First-principles data

Formula, Case, Functional, Remark, Energy of the equally strained parent crystal relative to the unstrained bulk monoclinic (P21/c) phase [meV per cation]
a free-standing (100) film of 6 cation layers cut from non-polar orthorhombic (Pbcn) HfO2, "indexed on a 4.9 × 5.7 × 5.2 Å cell, at -3% biaxial strain, bare", r²SCAN on r²SCAN+rVV10 geometries, not checked against measurements, 139.8
a free-standing (101) film of 5 cation layers cut from tetragonal (P42/nmc) Hf0.5Zr0.5O2, "indexed on a 3.6 × 3.6 × 5.2 Å cell, Hf and Zr in alternate planes, at +3% biaxial strain, bare", one-shot HSE06 on r²SCAN+rVV10 orbitals and geometries, not checked against measurements, 162.2
"free-standing ZrO2 slab (parent phase: tetragonal P42/nmc, orientation: (001), cation layers: 6)", "indexed on a 3.6 × 3.6 × 5.2 Å cell, at +3% biaxial strain, bare, held to its symmetry", PBEsol on r²SCAN+rVV10 geometries, not checked against measurements, 196.9